{"compound": "Mo₂C", "space_group": "No. 162", "system": "phosphorus-on-carbon substitution (site 2 of 2), 1 out of 9", "method": "vdW-DF3-opt1", "density of states within about 0.4 eV of the Fermi level [states/eV per atom]": 0.680}
{"compound": "LuNiGa₂", "space_group": "No. 63", "method": "HSE06 hybrid DFT", "theoretical band gap [eV]": 0.00}
{"compound": "CrCo₃", "space_group": "No. 194", "system": "neutral interstitial hydrogen atom, periodic cell with 24 atoms", "method": "DFT (PBEsol)", "remark": "doubtful", "density of states within about 0.4 eV of the Fermi level [states/eV per atom]": 1.087, "spin polarisation near the Fermi level [%]": -8.46, "net spin moment of the cell [μB]": 4.884, "largest spin moment on one atom [μB]": 0.762}
{"compound": "AgBS2", "space_group": "R3c", "system": "K substituting for Ag, 1 in 6", "method": "HSE06 hybrid DFT", "theoretical widest gap near the Fermi level [eV]": 2.889, "theoretical gap between filled and empty levels [eV]": 2.889}